When La₂YAlO₆ (#12) is calculated with r²SCAN+rVV10, the average electron effective mass is 1.15 m₀.
When K₂SeBr₆ (#225) is calculated with DFT-PBE, the average electron effective mass is 0.36 m₀.
When CdZnSnGeO₆ (#146) is calculated with DFT-PBE, the average electron effective mass is 0.19 m₀.
When Ge₄N₄OS (#8) is calculated with DFT-PBEsol, the average electron effective mass is 0.29 m₀.
We ran r²SCAN+rVV10 on GaB₃N₂P₂ (#156) and found that its average electron effective mass is 0.35 m₀.
When VNbO₄ (#4) is calculated with PBEsol+U, the average electron effective mass is 2.15 m₀.
When Mg₃ZnGe₂O₈ (#166) is calculated with DFT-PBEsol, the average electron effective mass is 0.29 m₀.
We ran GFN1-xTB (tight binding) on W₂Mo₂Se₇Te (#8) (remark: doubtful: it relaxed to a cell whose proportions differ from the given one's by over 8%) and found that its average electron effective mass is 0.75 m₀.
We ran SCAN on SrZrCO (#156) and found that its average electron effective mass is 0.80 m₀.
We ran DFT-PBE on ordered Si₀.₅Ge₀.₅ (#8) and found that its average electron effective mass is 0.28 m₀.
When an isolated sheet of InGa₅Te₆ (-1.2% biaxial strain in its plane) is calculated with r²SCAN+D3(BJ), the average electron effective mass is 0.39 m₀.
When ordered W₀.₇₅Mo₀.₂₅O₃ (#123) is calculated with DFT-PBEsol (remark: doubtful: the gap is so narrow that the bands may be inverted), the average electron effective mass is 0.21 m₀.